r2SCAN ΔSCF on r2SCAN+rVV10 geometries predicts that an O atom (in C4H10AlO; bonded to C and Al, and to Hf of the surface) of the adsorbed product of the step O-H* + AlMe2(OiPr) → O-AlMe(OiPr)* + CH4 on amorphous HfO2 with 6.7 OH groups/nm² (adsorbed at a surface density of 0.84 × 10¹⁴ per cm²) (remark: its lab check passed, but had no case like this; one small patch, and a learned potential made the glass; the product may have lower forms) has a BE(O 1s) relative to E_vac of the surface prior to adsorption (single-line experimental calibration) of 536.29 eV, a ΔE_B(O 1s) relative to the substrate line of 1.94 eV, an initial-state part of BE(O 1s) − BE(substrate O 1s) of 0.98 eV and an O 1s core-level shift from the substrate line (final-state part only) of 0.96 eV.

PBEsol ΔSCF on r2SCAN+rVV10 geometries predicts that a surface O atom (bonded to Si, and to Mo of the adsorbate; 0.3 Å below the adsorbate-free surface's top heavy atom) beside the adsorbed product of the step O-MoCl4* + H2O2 → O-MoCl3(OOH)* + HCl (earlier: MoCl5 binds at O-H and loses Cl as HCl) on SiO2(101) (α-cristobalite, single SiOH: 4.9 nm⁻²) (adsorbed at a surface density of 0.61 × 10¹⁴ per cm²) (remark: its lab check passed, but had no case like this; the product may have lower forms) has a BE(O 1s) relative to E_vac of the surface prior to adsorption (single-line experimental calibration) of 537.90 eV and a ΔE_B(O 1s) relative to the substrate line of -0.04 eV.

PBEsol ΔSCF on r2SCAN+rVV10 geometries gives a surface O atom (bonded to H and Zn; accepting an H bond from O; 0.7 Å above the adsorbate-free surface's top heavy atom) beside intact adsorbed H2S on hydroxylated wurtzite ZnO(0001), with 5.6 bridging OH per nm² (coverage 0.92 per nm²) (remark: its lab check passed, but had no case like this; the slab has an unscreened polarization field; the slab's own field lowers the top's lines by roughly 0.2 eV against the substrate's; at best metastable, as a reacted form is lower; a bond of the surface opens) a BE(O 1s) relative to E_vac of the surface prior to adsorption (single-line experimental calibration) of 533.92 eV and a ΔE_B(O 1s) relative to the substrate line of 0.40 eV.